Calculated properties

atomic O on O-precovered Mo(321) (7.8 O/nm²), 1.67 nm² surface supercell
functional: rev-vdW-DF2
remark: the layer rearranges into a higher form than its reference, and a lower one may exist
shortest O–Mo bond length between adsorbate and surface: 1.97 angstrom